Computed values

Calculations on NaYPO₄F (C2/m) with r2SCAN yield an ε∞ of 2.77, an ionic dielectric constant of 7.24, a n of 1.66, a birefringence of 0.031, a below-gap reflectance of 0.062 and an electronic polarizability αe of 8.51 Å³ per formula unit.

Calculations on LaCuSeS (P21/c) with r2SCAN yield an ε∞ of 9.07, an ionic dielectric constant of 10.6, a n of 3.01, a birefringence of 0.154, a below-gap reflectance of 0.251 and an electronic polarizability αe of 15.1 Å³ per formula unit.

Calculations on GaAs₃O₉ (Cc) with r2SCAN yield an ε∞ of 3.13, an ionic dielectric constant of 4.19, a n of 1.77, a birefringence of 0.022, a below-gap reflectance of 0.077 and an electronic polarizability αe of 17.2 Å³ per formula unit.

With r2SCAN, we obtain for SrCaB5O9Cl·H2O (P1) an ε∞ of 2.76, an ionic dielectric constant of 7.86, a n of 1.66, a birefringence of 0.031, a below-gap reflectance of 0.062 and an electronic polarizability αe of 18.4 Å³ per formula unit.

Calculations on CsGeB3O7 (Pna21) with HSE06 yield an ε∞ of 2.46, a n of 1.57, a birefringence of 0.043, a below-gap reflectance of 0.049 and an electronic polarizability αe of 12.9 Å³ per formula unit.

Calculations on ScLiP₂O₇ (P2₁) with HSE06 yield an ε∞ of 2.57, a n of 1.60, a birefringence of 0.031, a below-gap reflectance of 0.053 and an electronic polarizability αe of 11.3 Å³ per formula unit.

With HSE06, we obtain for Be₃ZnSe₄ (P4̄3m) an ε∞ of 5.68, a n of 2.38, a birefringence of 0.000, a below-gap reflectance of 0.167 and an electronic polarizability αe of 21.6 Å³ per formula unit.

With r²SCAN+rVV10 and HSE06, we obtain for Mn₃Cs₂S₄ (Ibam) an ε∞ of 4.30, an ionic dielectric constant of 3.13, a n of 2.07, a birefringence of 0.133, a below-gap reflectance of 0.122 and an electronic polarizability αe of 29.0 Å³ per formula unit.

Calculations on UCoBa₂O₆ (Fm3̄m) with HSE06 yield an ε∞ of 4.38, a n of 2.09, a birefringence of 0.000, a below-gap reflectance of 0.125 and an electronic polarizability αe of 18.7 Å³ per formula unit.

With r²SCAN+rVV10 and HSE06, we obtain for CuSe₂O₅ (C2/c) an ε∞ of 3.63, an ionic dielectric constant of 3.96, a n of 1.91, a birefringence of 0.135, a below-gap reflectance of 0.097 and an electronic polarizability αe of 12.1 Å³ per formula unit.

With HSE06, we obtain for Cu₂VO₇As (Cm) an ε∞ of 3.83, a n of 1.96, a birefringence of 0.185, a below-gap reflectance of 0.105 and an electronic polarizability αe of 16.1 Å³ per formula unit.

Calculations on HgZnS2 (I-42d) with HSE06 yield an ε∞ of 6.34, a n of 2.52, a birefringence of 0.035, a below-gap reflectance of 0.186 and an electronic polarizability αe of 13.8 Å³ per formula unit.

Calculations on Sn₂CoO₅ (Cmcm) with r²SCAN+U and PBEsol+U yield an ε∞ of 4.46, an ionic dielectric constant of 5.71, a n of 2.11, a birefringence of 0.093, a below-gap reflectance of 0.128 and an electronic polarizability αe of 13.4 Å³ per formula unit.

With r2SCAN, we obtain for Sn₂BiYO₇ (Imma) (remark: has imaginary modes) an ε∞ of 4.69, a n of 2.17, a birefringence of 0.017, a below-gap reflectance of 0.136, an electronic polarizability αe of 19.1 Å³ per formula unit and an ωLO,max of 705 cm⁻¹.

With r²SCAN+U and HSE06, we obtain for CoNb2O6 (Pbcn) an ε∞ of 4.93, an ionic dielectric constant of 18.9, a n of 2.22, a birefringence of 0.117, a below-gap reflectance of 0.144 and an electronic polarizability αe of 13.9 Å³ per formula unit.

With HSE06, we obtain for VMgSiO₅ (P1) an ε∞ of 3.76, a n of 1.94, a birefringence of 0.142, a below-gap reflectance of 0.102 and an electronic polarizability αe of 9.42 Å³ per formula unit.